an O vacancy near the interface of Al2O3 on In-terminated InP(001), 5.8 Å into the amorphous Al2O3 from interface 2, the lower cation-terminated (001) face of InP against Al2O3, at a site bonded to 3 Al | HSE06 hybrid DFT (remark: one site in one model; this method missed its lab check; includes rebonding) | defect level above the InP VBM for a change of charge from 0 to +1 with atoms frozen in the initial-state geometry: -0.17 eV | lattice relaxation energy following the vertical 0 → +1 transition: 1.31 eV | configuration-coordinate difference ΔQ between the +1 and 0 charge states: 3.8 amu^½ Å